Computed values

With r2SCAN+rVV10, we obtain for a single Co adatom on Ru(0001) covered by one pseudomorphic Re layer (remark: the added element's arrangement is assumed) a shortest distance to an Re atom at the most stable adsorption site of 2.45 angstrom, a height h at the preferred adsorption site, above the top atom of the clean surface of 1.88 angstrom, a Bader charge at the most stable site of 0.12 e, an absolute value of the Hirshfeld-projected spin moment on the adatom, most stable site of 2.07 μ_B and a hcp−fcc hollow-site energy difference of -0.163 eV.